Calculated properties

[SevenNet-l3i5 (machine-learned potential)] CrNaRb₂I₆ (P-3m1): K_0 = 6 GPa
[hybrid DFT (HSE06)] ScOF (R-3m): K_0 = 156 GPa
[SevenNet-0 (machine-learned potential)] NiPtF6 (R-3): K_0 = 42 GPa
[PET-MAD-S 1.6 (machine-learned potential)] Cs2AgAuSe2 (P-6m2): K_0 = 31 GPa
[DFT-PBEsol] Ba₄As₂S (Fd-3m), lattice fixed to that of Ba₄P₂S: K_0 = 34 GPa
[MACE-MPA-0 (machine-learned potential)] Cu₄CoHf (F-43m): K_0 = 155 GPa
[BLYP+D3(BJ)] K4CdAs2 (R-3m): K_0 = 19 GPa
[B3LYP] cubic perovskite silver tantalate: K_0 = 214 GPa
[PET-OMat-S (machine-learned potential)] VNi2Ge (I4/mmm): K_0 = 187 GPa
[DFT (r2SCAN)] SnAlV₄ (I422), lattice fixed to that of Ta₄AlSn: K_0 = 58 GPa
[DFT (r2SCAN)] Si (silicon): K_0 = 98 GPa; vs lab value: bulk modulus = 97.88 GPa (diamond)
[WC] Ga₄As₃Bi (P-43m): K_0 = 58 GPa
[PET-MAD-S 1.6 (machine-learned potential)] Pd₃Si₄ (R-3m): K_0 = 144 GPa
[MACE-MPA-0 (machine-learned potential)] Mg4CuSe5 (Immm): K_0 = 62 GPa
[PET-OMat-S (machine-learned potential)] Cu₂Ba₃P₄ (C2/m): K_0 = 54 GPa
[MACE-MPA-0 (machine-learned potential)] TiWNbC3 (P3m1): K_0 = 324 GPa